L12 Ir3Ti in Pm-3m by isotropic Eliashberg theory in PBEsol -> superconducting temperature by isotropic Eliashberg theory 0.3 K
BaTeO3 in P21/m by r2SCAN, averaged at 300 K -> mean hole mass 1.67 mₑ
Eu2F6Sn in P-3m1 by r2SCAN+rVV10 (remark: the magnetic order is undecided) -> largest atomic moment 6.72 μB, magnetisation 1.12 T, size of the spin polarisation at Fermi level 85 %, lead of parallel spins over the best other order 0.0 meV per magnetic atom
ScMg6AlB4 in P-6m2 by DFT (PBEsol) -> density 2.34 g/cm³, states at Fermi level 0.32 per eV per atom
SrGa2Se4 in I422 by r2SCAN meta-GGA -> highest vibration at Γ, without the longitudinal shift 289 cm⁻¹, frequency of the strongest infrared line 217 cm⁻¹, share of the strongest infrared line in the strength of all 44 %, strength of the strongest infrared line 635 km/mol per formula unit, strength per volume of all the infrared lines 7.54 km/mol per Å³
CaCoCuO6Sm in R3 by r2SCAN meta-GGA -> density 6.41 g/cm³, energy above competing phases 49 meV/atom
Ti3InH3 in Pm-3n by r2SCAN meta-GGA -> density 5.54 g/cm³, energy above competing phases -17 meV/atom, cohesive energy 3.80 eV/atom, states at Fermi level 0.42 per eV per atom
Mg4NO4Sc in I4/mmm, start: HSE06 by GW (G₀W₀@HSE06) -> calculated band gap 2.99 eV